rev-vdW-DF2 predicts that GeSe3 (P21/m) (+1.6% biaxial strain in the (001) plane) has a density of states N(E) averaged over approximately EF ± 0.2 eV of 0.071 states/eV per atom, an energy relative to the unstrained structure of 1.918 meV per atom and an average in-plane stress (tensile positive) of 0.762 GPa. SOGGA gives CdCu2GeS2Te2 (Fmm2) (uniaxial [001] strain of +1.5%, laterally clamped) an energy relative to the unstrained structure of 1.148 meV per atom and a uniaxial tensile stress (negative in compression) of 1.194 GPa. r²SCAN predicts that In2Al2SbAs3 (P3m1) has a calculated density of 4.794 g/cc, a nearest-neighbor distance averaged over all atoms of 2.566 Å, a cell length a of 4.244 Å, a lattice parameter c of 14.00 Å and a mean distance between the antimony site and the 4 closest atoms of 2.646 Å. r²SCAN predicts that W5Ta2 (C2/m) (ε_biax = +3% in the (001) plane, all other strains zero) has a density of states N(E) averaged over approximately EF ± 0.2 eV of 0.403 states/eV per atom, an energy relative to the unstrained structure of 55.48 meV per atom and an average in-plane stress (tensile positive) of 16.99 GPa. TM gives Ag4HfSc3 (I4/mmm) (I4/mmm ordering, 50% unlike pairs) (remark: doubtful: it includes the strain energy of another functional's geometry) a ΔE relative to the P4/mmm configuration of 6.630 meV per atom. DD-r²SCANH gives C4H8N10O8 (P-1) (+1.5% biaxial strain in the (001) plane) a calculated bandgap energy of 5.4 eV. r²SCAN predicts that Ag2SrGeS2Se2 (P1) (-3% biaxial strain parallel to (010)) has a calculated bandgap energy of 0.7 eV. SCAN gives Ni4PtFe3 (Pmmm) a density of states N(E) averaged over approximately EF ± 0.2 eV of 0.643 states/eV per atom, a spin polarization near the Fermi level of -52.59 % and a highest spin magnetic moment among all atomic sites of 3.140 Bohr magnetons. PBEsol predicts that Ru2MoZr3Si3 (Amm2) (uniaxially strained by -0.5% along [001]) has an energy relative to the unstrained structure of 0.394 meV per atom and a uniaxial tensile stress (negative in compression) of -1.375 GPa. HSE06 gives AgWHf (P4/nmm) a density of states N(E) averaged over approximately EF ± 0.2 eV of 0.349 states/eV per atom. r²SCAN predicts that AuNb6Zr (Amm2) (at the lattice parameters of TaNb6Au) has a nearest-neighbor distance averaged over all atoms of 2.810 Å and a mean distance between the zirconium site and the 14 closest atoms of 3.067 Å. HSE06 gives TlSnAgS3 (Cmcm) (-0.8% biaxial strain parallel to (001)) (remark: doubtful) an extinction coefficient k at 589 nm of 0.373. HSE06 gives NaHCl2 (Pnnm) (+1.5% uniaxial strain along [010]) an average transverse strain of -0.465 %. PET-OMat-S (machine-learned potential) predicts that Co4Ag (I4/m) has a ΔHf of 0.3 eV/atom. AM05 gives Nb2SrCa3O9 (P-3m1) (remark: doubtful) an orientationally averaged effective hole mass (harmonic average) of 1.892 m₀. PBEsol gives In6AsP5 (P31m) (shear strain of +1.5% between the [11-20] and [1-100] directions) an energy relative to the unstrained structure of 0.559 meV per atom and a shear stress σs of 0.463 GPa. HSE06+D3(BJ) gives C5H5Br5 (P2_1/c) (at p = 4 GPa) a calculated bandgap energy of 4.7 eV. r²SCAN predicts that MoV2Si2 (P4/mbm) has a ΔHf of -0.5 eV/atom. LDA gives GaSb-I (-2.4% biaxial strain parallel to (001)) a lowest optical phonon frequency at Γ (imaginary shown as negative) of 237.7 cm-1. PBEsol predicts that HfCdCu2Se4 (Aem2) has a V/N of 24 Å3/atom. PBEsol predicts that PbRbCl3 (I4/mcm) has a V/N of 33 Å3/atom. rVV10 gives WTaHf2S8 (P3m1) a V/N of 21 Å3/atom. MACE-MPA-0 (machine-learned potential) predicts that GaMnSm (P4/nmm) has a lowest optical phonon frequency at Γ (imaginary shown as negative) of 64.41 cm-1. r²SCAN gives Sn5S2Te3 (R-3m) (at the lattice parameters of Pb5S2Te3) a nearest-neighbor distance averaged over all atoms of 3.114 Å and a mean distance between the tin site and the 6 closest atoms of 3.157 Å.